We ran HSE06 on Li6TaNb4VCo6Al6 (P1) and found that its formation energy referenced to the Cc phases of Li3TaNb2Co3Al3 and Li3Nb2VCo3Al3 is 1.397 meV per atom.